DFT results

With ωB97X-D3(BJ), we obtain for the MoO2Br2···SiH3OH reactant complex on the gas-phase reaction path to MoO(OSiH3)(OH)Br2 (singlet; second reactant: a molecular model of a lone silanol, in its smallest model; surface modeled: silica) an entropy relative to the separated reactants at 298 K and 1 bar of -156.0 J/(mol K) and a Hirshfeld group charge Q of the atoms originating from the first reactant of -0.09 e.
With ωB97X-D3(BJ), we obtain for the product complex of the gas-phase ligand exchange TiF4 + AlI3 → TiF3I + AlFI2 (singlet) an entropy relative to the separated reactants at 298 K and 1 bar of -158.9 J/(mol K), a fluorine–aluminum interatomic distance for the additional bond joining the reactants of 1.78 angstrom, a Mayer bond order of the additional F–Al bond between the two reactants of 0.66 and a Hirshfeld group charge Q of the atoms originating from the first reactant of -0.14 e.
Calculations on the reactant-side complex (gas-phase oxidative addition, NiCl2 + HCl → NiHCl3) (triplet) with ωB97X-D3(BJ) yield an entropy relative to the separated reactants at 298 K and 1 bar of -102.7 J/(mol K), a Hirshfeld group charge Q of the atoms originating from the first reactant of -0.22 e and a fragment spin population of reactant 1 of 1.94.
With ωB97X-D3(BJ), we obtain for the product complex of the gas-phase ligand exchange Nb(N(CH3)2)5 + AlH3 → NbH(N(CH3)2)4 + AlH2(N(CH3)2) (singlet) an entropy relative to the separated reactants at 298 K and 1 bar of -176.2 J/(mol K), a nitrogen–aluminum interatomic distance for the additional bond joining the reactants of 1.94 angstrom, a Mayer bond order of the additional N–Al bond between the two reactants of 0.62 and a Hirshfeld group charge Q of the atoms originating from the first reactant of 0.19 e.
With ωB97X-D3(BJ), we obtain for an intermediate in the gas-phase exchange of ligands between Nb(CH3O)5 and BH3 to give NbH(CH3O)4 and BH2OCH3 (singlet, with both the old and the new bonds) an entropy relative to the separated reactants at 298 K and 1 bar of -171.3 J/(mol K), a niobium–boron interatomic distance for the additional bond joining the reactants of 2.63 angstrom, a Mayer bond order of the additional Nb–B bond between the two reactants of 0.21 and a Hirshfeld group charge Q of the atoms originating from the first reactant of 0.27 e.
Calculations on the reactant-complex minimum on the gas-phase potential energy surface for SiCl3(CH2CH2CH3) + Si(NH2)(OSiH3)3 → SiCl2(NH2)(CH2CH2CH3) + SiCl(OSiH3)3 (singlet; second reactant: a molecular model of an amino group on oxide; surface modeled: silicon oxynitride) with ωB97X-D3(BJ) yield an entropy relative to the separated reactants at 298 K and 1 bar of -193.5 J/(mol K) and a Hirshfeld group charge Q of the atoms originating from the first reactant of 0.07 e.
With ωB97X-D3(BJ), we obtain for the product complex of the gas-phase reaction CH3CH2OH + Si(OH)3(Si(OH)3) → SiH(OH)3 + Si(OH)3(OCH2CH3) (singlet; second reactant: a molecular model of an oxygen vacancy, which is an Si-Si bond; surface modeled: silica) an entropy relative to the separated reactants at 298 K and 1 bar of -182.3 J/(mol K) and a Hirshfeld group charge Q of the atoms originating from the first reactant of -0.18 e.
With ωB97X-D3(BJ), we obtain for an intermediate in the gas-phase exchange of ligands between MoO2Br2 and BH3 to give MoH(O)2Br and BH2Br (singlet, whose only reacting bonds are the old Mo-Br and the new Mo-H, off the path) an entropy relative to the separated reactants at 298 K and 1 bar of -129.2 J/(mol K), an oxygen–boron interatomic distance for the additional bond joining the reactants of 1.36 angstrom, a Mayer bond order of the additional O–B bond between the two reactants of 1.12 and a Hirshfeld group charge Q of the atoms originating from the first reactant of -0.08 e.
Calculations on the reactant adduct in the vapor-phase ligand-exchange step SiH2Cl2 + Al(C2H5)3 → SiHCl2CH2CH3 + AlH(C2H5)2 (singlet) with ωB97X-D3(BJ) yield an entropy relative to the separated reactants at 298 K and 1 bar of -164.5 J/(mol K), a chlorine–aluminum interatomic distance for the additional bond joining the reactants of 2.65 angstrom, a Mayer bond order of the additional Cl–Al bond between the two reactants of 0.24 and a Hirshfeld group charge Q of the atoms originating from the first reactant of 0.19 e.
Calculations on the product complex of the gas-phase silylation NiCp2 + SiH4 → Ni(SiH3)Cp + CpH (triplet) with ωB97X-D3(BJ) yield an entropy relative to the separated reactants at 298 K and 1 bar of -100.2 J/(mol K), a Hirshfeld group charge Q of the atoms originating from the first reactant of 0.19 e and a fragment spin population of reactant 1 of 1.86.
With ωB97X-D3(BJ), we obtain for the reactant adduct in the vapor-phase ligand-exchange step IrF6 + SiH2Cl2 → IrClF5 + SiH2ClF (quartet) an entropy relative to the separated reactants at 298 K and 1 bar of -120.1 J/(mol K), a Hirshfeld group charge Q of the atoms originating from the first reactant of -0.34 e and a fragment spin population of reactant 1 of 2.00.
Calculations on the reactant complex of the gas-phase oxygen transfer MoCl4 + N2O → MoOCl4 + N2 (triplet) with ωB97X-D3(BJ) yield an entropy relative to the separated reactants at 298 K and 1 bar of -126.1 J/(mol K), a Hirshfeld group charge Q of the atoms originating from the first reactant of -0.12 e and a fragment spin population of reactant 1 of 1.99.